Formula & Space group & System & Theory & Result \\
\hline
La2CoCrO6 & No. 148 & at 300 K & r²SCAN+U & frequency below which heat is carried (50%) 82 cm-1; frequency below which heat is carried (90%) 333 cm-1 \\
Th3N4 & No. 166 & p-type conduction & HSE06 with spin–orbit coupling & Seebeck coefficient at 900 K (doping 1e+18 per cm³) 721 μV/K; Seebeck coefficient at 900 K (doping 1e+19 per cm³) 523 μV/K; Seebeck coefficient at 900 K (doping 1e+20 per cm³) 324 μV/K; Seebeck coefficient at 900 K (doping 1e+21 per cm³) 130 μV/K \\
NaEuAsS4 & No. 40 & - & HSE06 & electronic permittivity 4.96; refractive index 2.23; birefringence 0.032; reflectance below the gap 0.145; electronic polarisability 22.9 Å³ per formula unit \\
Na3AlAs2 & No. 72 & - & r²SCAN with spin–orbit coupling & undoped Seebeck coefficient (a, 900 K) -776 μV/K; undoped Seebeck coefficient (b, 900 K) -770 μV/K; undoped Seebeck coefficient (c, 900 K) -461 μV/K \\